Within rev-vdW-DF2, the band of the antisymmetric C-H stretch of CH3 bonded to Mg and Si (mixed with the antisymmetric C-H stretch of CH3 bonded to Si; 2 modes per cell) at the reacting site after the step SiMe3(NMe2) → SiMe3* + NMe2* on bare MgO(100) (1.4 nm² cell) (remark: not checked against measurements; the product may have lower forms) is found to have an absolute IR intensity A per cell (E-field perpendicular to the surface) of 5.5 km/mol.

Within optB88-vdW//rev-vdW-DF2, SiH2Cl2* → SiHCl2* + H* on Ni/Si-terminated NiSi(111) with 1.9 Me-amd per nm² (1.54 nm² cell, Me-amd: N,N'-dimethylacetamidinate) (remark: the same calculation in rev-vdW-DF2 missed its lab check on clean surfaces' barriers; an adsorbed state may be short-lived; the barrier may be too high, as the path starts above the reactants' lowest state; the layer rearranges into a higher form than its reference, and a lower one may exist; the search may have missed a lower arrangement of the layer; the saddle is mainly another motion than the bond's breaking) is found to have a forward activation barrier from the adsorbed reactant of 0.54 eV.

Sb_i diffusion in α-beryllia (path: the lowest for long-range travel within one plane, charge -1) was studied in r2SCAN meta-GGA (remark: a rival form or path lies close; not checked against measurements), where its migration energy Em at ΔV/V0 = -1.5% (hydrostatic) equals 1.305 eV, its migration energy Em at ΔV/V0 = +1.5% (hydrostatic) equals 1.232 eV, its activation energy for migration under -2% biaxial strain in the (001) plane equals 0.837 eV, its activation energy for migration under +2% biaxial strain in the (001) plane equals 1.510 eV, its lowest migration barrier over all orientations with uniaxial stress along [100] giving -1% strain equals 1.276 eV and its lowest migration barrier over all orientations with uniaxial stress along [100] giving +1% strain equals 1.328 eV.

a free-standing (001) film of 6 cation layers cut from polar orthorhombic (Pca21) HfO2 (polar axis c, with 3 H2O taken up on each face per 26 Å² cell, faces named by its polarization as cut) was studied in LDA on r2SCAN+rVV10 geometries (remark: not checked against measurements; the film left that phase as it relaxed, and what it became depends on the search; some molecules are loosely bound and turn easily; sensitive to the arrangement of H), where its vacuum-level shift on going from the negatively to the positively polarised face equals 0.88 eV.

Within HSE06 on r2SCAN geometries, an O atom (bonded to 3 In and 1 Zn; 3.13 Å from the defect) at an O vacancy with one H 4.1 Å away (charge -1; as H on metal; the missing O was bonded to 2 In and 2 Zn; the metals nearest to the vacant site are Zn at 1.6 Å, In at 1.8 Å, In at 2.5 Å, In at 3.1 Å and Zn at 3.3 Å) in amorphous indium zinc oxide with an atomic In:Zn ratio of 1:1 (remark: such values missed their lab check; a learned potential made the glass; metals trap two of the electrons, and in HSE06 such forms are almost never as stable as charge +1) is found to have a nuclear quadrupole coupling constant C_Q of ¹⁷O of -4.05 MHz.

CH3OH* + Cl* → CH3O* + HCl* on Mo(110) (8.9 Cl/nm² precoverage) (supercell area of 1.12 nm²) was studied in r2SCAN+rVV10//rev-vdW-DF2 (remark: the same calculation in rev-vdW-DF2 missed its lab check on clean surfaces' barriers; the saddle has no imaginary mode on a rigid slab), where its ETS − EIS, with the reactants adsorbed separately as the initial state equals 0.69 eV.

the cleavage of the Si–Si bond in the Si cluster model SiF3-Si(OH)3 by aqueous OH⁻ (explicit solvation by 3 further H2O, 1 mol dm⁻³ etchant, by an associative mechanism) was studied in ωB97M-V/SMD//B3LYP-D4 (remark: this method missed its lab check), where its ΔEel(separated reactants → reactant complex) equals -110.1 kJ/mol, its ΔE_elec of TS1 (Si–O formation, 2 H transfers) vs. separated reactants equals -84.9 kJ/mol, its ΔEel(separated reactants → intermediate adduct) equals -162.0 kJ/mol, its TS2 electronic energy relative to separated reactants (Si-Si bond breaking, H transfer) equals -62.7 kJ/mol and its ΔEel(separated reactants → product complex) equals -303.5 kJ/mol.

Within HISS, an Al vacancy near the interface of pseudomorphic Al0.25Ga0.75N on GaN(0001) (6.1 Å into the Al0.25Ga0.75N from interface 2, the N face, (000-1), of GaN against Al0.25Ga0.75N, at a site bonded to 4 N) (remark: one site in one model; the defect moves or rebonds away from this site; a broken-symmetry spin state; the same calculation in HSE06 missed its lab check) is found to have an effective U for charge state +2 of -1.13 eV and an effective U for charge state +1 of 1.00 eV.